First-principles data

We ran r2SCAN meta-GGA on a (10-11)-oriented surface of rhombohedral Cs3(B12H12)Cl (space group R-3m) (terminated by a half-occupied layer of Cs2Cl over H) and found that its averaged surface energy E_surf is 0.20 J m⁻² and its average tensile surface stress (τ_11 + τ_22)/2 is 0.0 N/m.